Q: What does vdW-DF2 give for a substitutional Ga impurity at the Zn site (site 3 of 4) in BeZn4Te5 (beryllium zinc telluride) in R3m (1 in 16) (remark: doubtful: the moment doesn't fit the electron count, so bands are partly filled on this k-mesh)?
A: The total spin magnetic moment of the cell is 0.574 μ_B and the max. atomic spin moment ms is 0.118 μ_B.